First-principles data

r2SCAN predicts that the complex formed by substitutional Zr on the Hf site and substitutional W on the Hf site in monoclinic hafnia (q = +2) has a Bader charge of O (one atom 1.2 Å from the defect's centre) of -1.15 e, a Bader charge of O (one atom 1.3 Å from the defect's centre) of -1.29 e, a Bader charge of O (one atom 2.5 Å from the defect's centre) of -1.29 e, a Bader charge of O (one atom 2.6 Å from the defect's centre) of -1.25 e, a Bader charge of O (one atom 2.7 Å from the defect's centre) of -1.35 e and a Bader charge of O (one atom 2.8 Å from the defect's centre) of -1.26 e.